W at the Σ5 (210)[001] symmetric tilt grain boundary in bcc Mo, one solute atom per 0.89 nm² | DFT (r2SCAN) (remark: this method missed its lab check) | solute segregation energy to the lowest-energy site from a substitutional site in bulk Mo (negative if bound): -0.01 eV
interfacial Co at coincident Mo(001)/TiN(001), solute replacing Mo, d = 1.8 Å from the interface plane, solute density 1/0.79 nm⁻², coincidence cell 8:9, twist 45°, ε(TiN) = -0.7%, -0.7% | DFT (r2SCAN) (remark: not checked against measurements; an idealized interface, with no sites tried inside the TiN) | impurity segregation energy with respect to the substitutional position in bulk Mo (negative = attractive): -2.14 eV